Computed values

Ca2MgTl3 in P4/mmm was studied in GGA-PBEsol, where its mean atomic volume equals 26 A^3/atom.
Pb2(BO3)I in P321 was studied in r²SCAN, where its mean atomic volume equals 23 A^3/atom.
Ba2Cd3P in P-3m1, trigonal was studied in r²SCAN, where its mean atomic volume equals 34 A^3/atom.
BaPd3Ga2 in P6/mmm, hexagonal was studied in r²SCAN, where its mean atomic volume equals 19 A^3/atom.
Ba2MgUO6 in Fm-3m, cubic was studied in r²SCAN, where its mean atomic volume equals 15 A^3/atom.
Within r²SCAN, ReTcZn in P-3m1, trigonal is found to have a mean atomic volume of 14 A^3/atom.
SbI2F in Imm2 was studied in rev-vdW-DF2, where its mean atomic volume equals 35 A^3/atom.
Li2Bi in Cmcm, orthorhombic was studied in r2SCAN+rVV10, where its mean atomic volume equals 21 A^3/atom.